First-principles data

TaVO5 in I4mm, at 10 GPa by DFT-PBEsol → calculated Eg (direct) 0.273 eV